At the r2SCAN level, oxygen interstitial (O_i) in amorphous InGaZnO$_4$ (local structure when q = 0: peroxide unit, one O bound to Ga/Ga at 1.91/2.08 Å, the other to Zn/In at 2.00/2.17 Å) (remark: a learned potential made the glass; not checked against measurements, and a related check on crystals missed; a single hole may be bound too weakly; one site in one model; a lower form of another sort isn't counted) shows an E$_c$ − ε(0/-1) of 0.45 eV and an ε(0/-1) − E$_v$ of 0.84 eV.